OH-terminated α-cristobalite SiO$_{2}$(101) bearing 4.9 single Si–OH groups per square nanometer, Al atom (in CH3AlClO3; bonded to C and Cl, and to 2 O of the surface) of the adsorbed product of the step O-AlMeCl* + O3 → O-AlCl(CH2-OOOH)* (earlier: AlMe2Cl monomer binds at O-H and loses Me as CH4), adsorption density 0.61 nm⁻² by r²SCAN on r²SCAN+rVV10 geometries (remark: the product may have lower forms) => Al Bader charge (ground state) 2.41 e, atoms-in-molecules (AIM) charge on Al with the core vacancy present and its charge counted 2.67 e, core-hole-induced increase in the adsorbate's Bader electron count (overestimates CT) 0.25